First-principles data

Calculations on Sr2NiRh3 [R-3m] with r2SCAN yield a Vzz at the Sr nucleus of -0.53 ×10²¹ V/m², a Sr quadrupolar asymmetry parameter ηQ of 0.22, an unsigned quadrupole coupling constant (QCC) of Sr of 3.89 MHz, a highest pure quadrupole resonance frequency of strontium of 0.646 MHz, a Vzz at the Ni nucleus of -1.56 ×10²¹ V/m² and a Ni quadrupolar asymmetry parameter ηQ of 0.11. Calculations on LiCeCuP2 [P3m1] with HSE06 yield a calculated smallest valence-to-conduction band separation at the same k-point of 1.46 eV and a calculated band gap with SOC of 1.08 eV. Calculations on VO2 [Pca21] with r2SCAN+U yield an electron effective mass m* of 2.00 m₀. Calculations on RbKNa2O2 [P-3m1] with r2SCAN + SOC yield a spin splitting ΔEVB of 0.00 meV, a valence-band spin-splitting constant of 0.00 eV Å, a conduction-band spin splitting of 0.00 meV and a conduction-band spin-splitting coefficient α of 0.00 eV Å.